DFT results

At the r2SCAN level, Na replacing Hf (Na_{Hf}) in monoclinic HfO2 (total magnetic moment 1 μB for q = 0 and 0 μB for q = -1, metastable configuration at q = -1) (remark: such energies were too low in their lab check) shows a photon energy of vertical emission on electron capture at charge 0, if radiative of 2.27 eV.